Task: estimate the DFT-HSE06 result for K$_3$(O$_2$)$_2$Cl (Immm, #71).
Answer: highest O on-site moment magnitude within atom-centered spheres 0.32 Bohr magnetons

Q: What does DFT-HSE06 give for NiPdPuO$_6$ (P$\bar{3}$1c, #163)?
A: The highest Pu on-site moment magnitude within atom-centered spheres is 2.27 Bohr magnetons and the highest Ni on-site moment magnitude within atom-centered spheres is 1.71 Bohr magnetons.

Q: What does DFT-HSE06 give for Cs$_2$RbPdF$_6$ (I4/mmm, #139)?
A: The highest Pd on-site moment magnitude within atom-centered spheres is 0.61 Bohr magnetons and the highest F on-site moment magnitude within atom-centered spheres is 0.12 Bohr magnetons.

Q: What does DFT-HSE06 give for TlCd2MnBr8 (P-1)?
A: The highest Mn on-site moment magnitude within atom-centered spheres is 4.04 Bohr magnetons.